V4SiSnC2 (P-6m2) / r2SCAN meta-GGA / near-Fermi-level density of states (DOS, window half-width ≈ 0.2 eV): 0.683 states/eV per atom
Zn2Au2Pd (R-3m) / vdW-DF-cx / near-Fermi-level density of states (DOS, window half-width ≈ 0.2 eV): 0.222 states/eV per atom
Ti3Se3S2Te (P1) / DFT-LDA / near-Fermi-level density of states (DOS, window half-width ≈ 0.2 eV): 0.334 states/eV per atom
Sn2In (Pnnm), on the lattice of AuSn2 / DFT (PBEsol) (remark: doubtful) / near-Fermi-level density of states (DOS, window half-width ≈ 0.2 eV): 0.581 states/eV per atom